Computed values

formula & symmetry & system & method & remark & result \\
\hline
gas-phase dissociative ionization e⁻ + IrMeCl2 → IrCl2⁺ + CH3 + 2 e⁻ & - & - & PBE0-D3(BJ)//ωB97X-D3(BJ) & not checked against measurements & thermodynamic threshold (T = 0 K) 12.15 eV \\
bare α-Al2O3(0001) & - & surface Al atom (bonded to 3 O, and to F of the adsorbate; 0.3 Å above the adsorbate-free surface's top heavy atom; one of 2 alike) beside the adsorbed product of the step MoF6 → MoF5* + F*, coverage 0.73 per nm² & HSE06 ΔSCF on r²SCAN+rVV10 geometries & its lab check passed, but had no case like this; its calibration, in a metal, may not carry over; the product may have lower forms & Al 2p3/2 core-electron binding energy (CEBE) from the adsorbate-free substrate's vacuum level on a scale anchored to one measured line 79.12 eV \\
junction with 6.8 N atoms per nm² sandwiched between (001)-oriented C54 TiSi$_{2}$ electrodes & - & stack reads bottom to top, no relative rotation of close-packed rows, lattice constants a < b < c & r2SCAN & an idealized interface & net Bader charge per unit area of the N -14.9 e/nm² \\
β-silicon nitride & - & Ga on the Si site & r2SCAN & - & nearest-neighbour Ga–N distance, charge state 0 1.86 Å; Ga off-site displacement, q = 0 0.06 Å; nearest-neighbour Ga–N distance, charge state -1 1.87 Å; Ga off-site displacement, q = -1 0.04 Å \\
Cu$_{3}$Pd & Pm-3m & γ-line for a rigid shift of 1/2[110] on the (001) plane, d = 1.84 Å between the atomic planes on either side of the cut & r2SCAN & - & Burgers vector magnitude of the slip 2.597 Å \\
porous organosilicate glass (SiCOH) with two methyl groups to three Si (modelled as Si27C18O45H54) & - & one He atom, at one cell's bottleneck, centred 2.95 Å from the nearest atom of the undisturbed glass, closest contact He to H 2.98 Å & PBE0-D3(BJ) on r²SCAN+rVV10 geometries & not checked against measurements; the glass is a bond-switching model; the top is approximate, as no saddle converged & activation energy of permeability (peak of the lowest-barrier path across the glass, gas-phase reference) -0.02 eV; bottleneck energy of the easiest diffusion path through the glass, relative to the most stable site 0.02 eV \\
amorphous In-Ga-Zn oxide (In:Ga:Zn = 4:2:3) & - & O atom (bonded to 2 In, 1 Ga and 1 Zn; 3.08 Å from the defect) at an O vacancy (charge 0; the missing O was bonded to 1 In, 1 Ga and 2 Zn; nearest metals Ga at 1.7 Å, Zn at 1.9 Å, Zn at 2.0 Å, In at 2.9 Å and Ga at 3.2 Å) & r2SCAN & not checked against measurements; a learned potential made the glass; with the core hole its sign may differ & ΔE$_{B}$(O 1s, initial state) with respect to the pristine-film O average 0.29 eV; ΔE$_{B}$(O 1s, initial state) with respect to the same site in the defect-free cell -0.18 eV \\
interstitial Ru in amorphous AlN & - & averaged over the lowest-energy site in each cell & HSE06 on r²SCAN geometries & not checked against measurements; a learned potential made the glass; charge or spin leaves the guest in some cells & trap level E$_{t}$ − E$_{v}$ (+4/+3) 0.12 eV; trap level E$_{t}$ − E$_{v}$ (+3/+2) 0.49 eV \\
chlorinated monoclinic HfO2(-111), with 9.2 Cl per nm² & - & ligand transfer Cl* + HCOOH → HCOO* + HCl, which hands HCOO to a top Hf atom (originally bonded to 4 O and 3 Cl), 1.31 nm² cell & HSE06-D3(BJ)//r²SCAN+rVV10 & r2SCAN+rVV10 missed its lab check on barriers; a lower path may exist; includes a rearrangement after desorption; includes the strain of a crowded layer & largest cumulative energy rise from any state to a later one on the reaction and desorption pathway 1.23 eV \\
GaN(0001), with OH on three in four of the top Ga atoms and H2O on the rest & - & band of the O-H stretch of hydrogen-bonded OH2 bonded to Ga (the 4th highest in wavenumber of 5 such; 2 modes per cell), 1.0 nm² cell & r²SCAN+rVV10 & the slab has an unscreened polarization field; rough for a hydrogen-bonded group & ν$_{anh}$ (Morse estimate) 2435 cm-1 \\
a 5-atom Cu cluster on bare ZrN(100) & - & lowest form found, unreacted with the surface & PBEsol & the same calculation in r2SCAN+rVV10 missed its lab check & binding energy per atom relative to isolated adatoms (positive = bound) 0.85 eV; single-atom removal energy, referenced to an isolated adatom on the surface 1.51 eV; energy per atom above the bulk-metal reference 0.88 eV; E$_{b}$/n relative to isolated gas-phase atoms (positive = bound) 3.20 eV; splitting energy into 3-atom + 2-atom adsorbed clusters 1.67 eV \\
aqueous-phase oxidation of Si(GeH$_{3}$)$_{2}$(OH)-GeH$_{3}$ (a cluster representing SiGe) at the Si-Ge bond by the HO$_{2}$⁻ ion & - & extra explicit H2O: 3, etchant: 1 mol/L, reaction type: multistep oxidation & ωB97M-V/C-PCM//B3LYP-D4 & this method missed its lab check & G(reactant complex) − G(separated reactants) at 25 °C -20.5 kJ/mol; ΔG‡(TS1) vs. separated reactants (Si–O formation, 25 °C) 13.5 kJ/mol; Gibbs free energy of the intermediate (adduct) relative to the separated reactants at 25 °C -18.6 kJ/mol; free energy of the second transition state (formation of the Ge-O bond, cleavage of the Si-Ge and O-O bonds and hydrogen transfer) with respect to the isolated reactants at 25 °C 1.9 kJ/mol; G(product complex) − G(separated reactants) at 25 °C -453.6 kJ/mol \\